First-principles data

When one H2 molecule in hydrogenated silicon-rich silicon nitride (SRN, a-SiN:H, H atomic fraction 13%) represented by Si52N56H16 (at one cell's bottleneck, in a ring of 6 Si and 4 N atoms, centred 1.81 Å from the nearest atom of the undisturbed glass, closest contact H to N 1.81 Å) is calculated with transition-state theory on r²SCAN+rVV10 (remark: not checked against measurements; the glass is a bond-switching model; uncertain by an order of magnitude or more; a real film may be far more permeable), the cell-specific log10 permeability (mol/(m s Pa), dilute gas, T = 25 °C) is -38.8, the cell-specific log10 permeability (mol/(m s Pa), dilute gas, T = 200 °C) is -29.3 and the cell-specific log10 permeability (mol/(m s Pa), dilute gas, T = 400 °C) is -24.5. We ran transition-state theory on r²SCAN+rVV10 on one HF molecule in normal-density SiO2 continuous random network generated by bond switching (at one cell's bottleneck, in a ring of 7 Si and 7 O atoms, centred 2.38 Å from the nearest atom of the undisturbed glass, closest contact H to O 1.57 Å) (remark: not checked against measurements; the glass is a bond-switching model; may hold only below about 10^3 Pa; uncertain by an order of magnitude or more; a real film may be far more permeable) and found that its cell-specific log10 permeability (mol/(m s Pa), dilute gas, T = 25 °C) is -13.0. When one N2 molecule in amorphous Y2Si2O7 is calculated with transition-state theory on r²SCAN on r²SCAN+rVV10 geometries (remark: not checked against measurements; a learned potential made the glass; uncertain by an order of magnitude or more; a real film may be far more permeable; in some cells a lower path may be missing), the log10 permeability in mol/(m s Pa) at 25 °C (dilute-gas limit, median of 5 cells) is -76.9, the log10 permeability in mol/(m s Pa) at 200 °C (dilute-gas limit, median of 5 cells) is -54.3, the log10 permeability in mol/(m s Pa) at 400 °C (dilute-gas limit, median of 5 cells) is -42.8 and the log10 permeability in mol/(m s Pa) at 900 °C (dilute-gas limit, median of 5 cells) is -31.1. When one N2 molecule in MgSiO3 in the amorphous state is calculated with transition-state theory on r²SCAN+rVV10 (remark: not checked against measurements; a learned potential made the glass; uncertain by an order of magnitude or more; a real film may be far more permeable; in some cells a lower path may be missing, or the top is approximate, as no saddle converged, or counted from a lower form of the glass, or one of the path's saddles is unconfirmed, so the barrier may be too low), the log10 permeability in mol/(m s Pa) at 25 °C (dilute-gas limit, median of 5 cells) is -67.4, the log10 permeability in mol/(m s Pa) at 200 °C (dilute-gas limit, median of 5 cells) is -48.3, the log10 permeability in mol/(m s Pa) at 400 °C (dilute-gas limit, median of 5 cells) is -38.6 and the log10 permeability in mol/(m s Pa) at 900 °C (dilute-gas limit, median of 5 cells) is -28.7. We ran transition-state theory on PBE0-D3(BJ) on r²SCAN+rVV10 geometries on one Kr atom in MgAl2O4 in the amorphous state (remark: not checked against measurements; a learned potential made the glass; uncertain by an order of magnitude or more; a real film may be far more permeable; in some cells a lower path may be missing, or the top is approximate, as no saddle converged) and found that its log10 permeability in mol/(m s Pa) at 25 °C (dilute-gas limit, median of 5 cells) is -108.1, its log10 permeability in mol/(m s Pa) at 200 °C (dilute-gas limit, median of 5 cells) is -73.5 and its log10 permeability in mol/(m s Pa) at 400 °C (dilute-gas limit, median of 5 cells) is -55.9. We ran transition-state theory on r²SCAN+rVV10 on one Kr atom in La2Si2O7 in the amorphous state (at one cell's bottleneck, centred 1.98 Å from the nearest atom of the undisturbed glass, closest contact Kr to O 2.78 Å) (remark: not checked against measurements; a learned potential made the glass; bonds of the glass change; the gas only turns or shifts at the saddle; a lower path may be missing; uncertain by an order of magnitude or more; a real film may be far more permeable) and found that its cell-specific log10 permeability (mol/(m s Pa), dilute gas, T = 25 °C) is -71.3, its cell-specific log10 permeability (mol/(m s Pa), dilute gas, T = 200 °C) is -50.1, its cell-specific log10 permeability (mol/(m s Pa), dilute gas, T = 400 °C) is -39.4 and its cell-specific log10 permeability (mol/(m s Pa), dilute gas, T = 900 °C) is -28.6. When one NH3 molecule in borosilicate glass with an atomic ratio B:Si = 4:15 (modeled as Si30B8O72) (at one cell's bottleneck, in a ring of 7 Si, 1 B and 8 O atoms, centred 2.19 Å from the nearest atom of the undisturbed glass, closest contact H to O 2.04 Å) is calculated with transition-state theory on r²SCAN+rVV10 (remark: not checked against measurements; the glass is a bond-switching model; may hold only below about 10^-2 Pa; a lower path may be missing; uncertain by an order of magnitude or more; a real film may be far more permeable), the cell-specific log10 permeability (mol/(m s Pa), dilute gas, T = 25 °C) is -31.8. We ran transition-state theory on PBE0-D3(BJ) on r²SCAN+rVV10 geometries on one H2O molecule in GeO2 in the amorphous state (remark: not checked against measurements; a learned potential made the glass; uncertain by an order of magnitude or more; a real film may be far more permeable; in some cells what the saddle joins is unconfirmed, or one of the path's saddles is unconfirmed, so the barrier may be too low, or a lower path may be missing, or the gas only turns or shifts at the saddle) and found that its log10 permeability in mol/(m s Pa) at 200 °C (dilute-gas limit, median of 5 cells) is -16.0 and its log10 permeability in mol/(m s Pa) at 400 °C (dilute-gas limit, median of 5 cells) is -15.7.